hybrid DFT (HSE06) predicts that PbCdSTe (space group R3m) has a calculated E_gap of 0.64 eV.
HISS predicts that Ga7P2As4Sb (space group R3m) has a calculated E_gap of 0.86 eV.
hybrid DFT (HSE06) predicts that Sr3MnN3 (space group P6_3/m) has a calculated E_gap of 0.00 eV.
LDA (VWN) gives WV2C (space group Cmcm) (+3% axial strain in the [100] direction) a calculated E_gap of 0.00 eV.